| crystal | method | distance of closest approach between Mg atoms [Å] | shortest Mg-O distance [Å] | distance of closest approach between O atoms [Å] |
|---|---|---|---|---|
| Σ27 (115)[1-10] symmetric tilt grain boundary in rock-salt MgO | DFT (r2SCAN) | 2.71 | 1.81 | 2.75 |